ZrSiO4 [I41/amd], P on Si's site next to a vacancy of Zr, charge 0, spin 1/2, about C1 symmetry, nucleus: O with 1 Si at 1.70 Å and 1 Zr at 2.38 Å, with the most spin; HSE06 (remark: this charge is never the stable one); p-orbital spin population in the atom's PAW sphere: 0.703 electrons
monoclinic hafnium oxide, iridium at the hafnium position (Ir_Hf), charge 0, spin 1/2, about C1 symmetry, nucleus: O with 3 Hf at 2.08 to 2.13 Å, 2.67 Å from the atom with the most spin; HSE06; p-orbital spin population in the atom's PAW sphere: 0.051 electrons
aluminum nitride (AlN), vacancy-hafnium pair (Vac_N–Hf_Al), charge +1, spin 1/2, about Cs symmetry, nucleus: N with 4 Al at 1.86 to 1.91 Å, 4.23 Å from the atom with the most spin, mean of 2 alike; HSE06; p-orbital spin population in the atom's PAW sphere: 0.004 electrons
HZO (HfZrO4) [Pc], lanthanum-aluminum pair (La_Hf–Al_Zr), polar orthorhombic phase, Hf and Zr in alternate (001) planes, charge -1, spin 1/2, about C1 symmetry, nucleus: O with 1 Al at 1.88 Å, 1 Hf at 2.11 Å, 1 O at 2.11 Å and 1 La at 2.49 Å, with the most spin; HSE06 (remark: this charge is never the stable one); p-orbital spin population in the atom's PAW sphere: 0.418 electrons
magnesium oxide (MgO), fluorine-boron pair (F_O–B_Mg), charge +1, spin 1/2, about Cs symmetry, nucleus: O with 6 Mg at 2.04 to 2.13 Å, 4.19 Å from the atom with the most spin, mean of 2 alike; HSE06; p-orbital spin population in the atom's PAW sphere: 0.001 electrons
α-Al2O3 [R-3c], Mn on Al's site, charge 0, spin 2, about C1 symmetry, nucleus: O with 3 Al at 1.83 to 1.96 Å and 1 Mn at 2.08 Å, 2.08 Å from the atom with the most spin; HSE06; p-orbital spin population in the atom's PAW sphere: 0.033 electrons
monoclinic zirconia, strontium-carbon pair (Sr_Zr–C_O), charge +1, spin 1/2, on the O site with 3 Zr at a mean 2.09 Å, about C1 symmetry, nucleus: O with 1 C at 1.44 Å and 4 Zr at 2.24 to 2.71 Å, 1.44 Å from the atom with the most spin; HSE06 (remark: this charge is never the stable one); p-orbital spin population in the atom's PAW sphere: 0.028 electrons
beta-silicon carbide, beryllium at the silicon position (Be_Si), 3C polytype, charge 0, spin 1, about C2v symmetry, nucleus: Be with 2 C at 1.78 to 1.79 Å, part of the defect, 2.11 Å from the atom with the most spin; HSE06; p-orbital spin population in the atom's PAW sphere: 0.070 electrons
gallium nitride (GaN), tin-manganese pair (Sn_Ga–Mn_Ga), charge 0, spin 5/2, about C1 symmetry, nucleus: N with 2 Ga at 1.92 to 1.93 Å, 1 Sn at 2.00 Å and 1 Mn at 2.09 Å, 2.09 Å from the atom with the most spin; HSE06; p-orbital spin population in the atom's PAW sphere: 0.016 electrons
beta-gallium oxide, lithium-indium pair (Li_Ga–In_Ga), charge -1, spin 1/2, on the Ga site with 4 O at a mean 1.84 Å and the Ga site with 6 O at a mean 2.00 Å, about C1 symmetry, nucleus: O with 1 Ga at 1.98 Å, 1 Li at 2.00 Å and 1 In at 2.17 Å, with the most spin; HSE06; p-orbital spin population in the atom's PAW sphere: 0.708 electrons
alpha-quartz SiO2 [P3221], Al on Si's site next to S on O's site, charge +2, spin 1/2, about C1 symmetry, nucleus: O with 1 Si at 1.61 Å and 1 Al at 1.68 Å, 2.82 Å from the atom with the most spin; HSE06; p-orbital spin population in the atom's PAW sphere: 0.024 electrons
bixbyite In2O3 [Ia-3], Be on In's site, charge 0, spin 1/2, on the In site with 6 O at a mean 2.19 Å, about C1 symmetry, nucleus: O with 3 In at 2.18 to 2.25 Å, with the most spin; HSE06 (remark: a lower, rearranged state exists); p-orbital spin population in the atom's PAW sphere: 0.694 electrons
A-lanthanum oxide, strontium-silicon pair (Sr_La–Si_La), charge +1, spin 1/2, about C1 symmetry, nucleus: O with 4 La at 2.37 to 2.45 Å, 2.88 Å from the atom with the most spin; HSE06 (remark: a lower, rearranged state exists); p-orbital spin population in the atom's PAW sphere: 0.030 electrons
cubic yttrium oxide, hydrogen-silicon pair (H_i–Si_Y), charge +1, spin 1/2, on the Y site with 6 O at a mean 2.28 Å, about C1 symmetry, nucleus: O with 1 H at 1.00 Å and 3 Y at 2.26 to 2.37 Å, 3.1 Å from the atom with the most spin; HSE06 (remark: this charge is never the stable one); p-orbital spin population in the atom's PAW sphere: 0.073 electrons
tetragonal SrTiO3 [I4/mcm], Ru on Ti's site, charge +2, spin 1, about C1 symmetry, nucleus: O with 1 Ru at 1.91 Å, 1 Ti at 2.09 Å and 3 Sr at 2.75 to 2.79 Å, 1.91 Å from the atom with the most spin; HSE06 (remark: some of the distortion may be the host's own); p-orbital spin population in the atom's PAW sphere: 0.137 electrons
anatase titanium dioxide, bismuth at the titanium position (Bi_Ti), charge 0, spin 1/2, about D2d symmetry, nucleus: O with 2 Ti at 1.89 to 1.96 Å and 1 Bi at 2.11 Å, 2.11 Å from the atom with the most spin, mean of 4 alike; HSE06 (remark: this charge is never the stable one); p-orbital spin population in the atom's PAW sphere: 0.067 electrons
alpha-quartz GeO2 [P3121], Hf on Ge's site next to P on Ge's site, charge 0, spin 1/2, about C1 symmetry, nucleus: O with 2 Ge at 1.73 to 1.79 Å, 1.79 Å from the atom with the most spin, the higher in isotropic coupling's size of 2 such; HSE06 (remark: this charge is never the stable one); p-orbital spin population in the atom's PAW sphere: 0.052 electrons
BN [F-43m], Si on B's site next to interstitial H, charge +1, spin 1/2, about C3v symmetry, nucleus: N with 4 B at 1.53 to 1.57 Å, 3.13 Å from the atom with the most spin, mean of 3 alike; HSE06 (remark: this charge is never the stable one); p-orbital spin population in the atom's PAW sphere: 0.006 electrons
beta-Si3N4 [P63/m], Si on N's site next to Si on N's site, charge +1, spin 1/2, on the N site with 3 Si at a mean 1.73 Å and the N site with 3 Si at a mean 1.73 Å, about C3 symmetry, nucleus: N with 3 Si at 1.72 to 1.74 Å, 3.15 Å from the atom with the most spin, mean of 6 alike; HSE06 (remark: this charge is never the stable one); p-orbital spin population in the atom's PAW sphere: 0.011 electrons
HfSiO4 [I41/amd], Al on Si's site next to B on Si's site, charge -1, spin 1/2, about Cs symmetry, nucleus: O with 1 B at 1.45 Å and 2 Hf at 2.13 to 2.25 Å, 2.5 Å from the atom with the most spin, mean of 2 alike; HSE06; p-orbital spin population in the atom's PAW sphere: 0.038 electrons